PBEsol on HSE06 geometries gives Mo on the Al site (MoAl) in aluminum nitride (charge 0, spin 1/2, about Cs symmetry, nucleus: N with 3 Al at 1.87 to 1.89 Å and 1 Mo at 1.98 Å, 1.98 Å from the atom with the most spin, mean of 2 alike) (remark: the ground state is unsure) an isotropic ¹⁴N hyperfine coupling a of -1.66 MHz, an axial ¹⁴N hyperfine coupling b (A∥ = a + 2b) of 2.68 MHz and a net spin on the atom (in its Voronoi cell) of 0.059 electrons.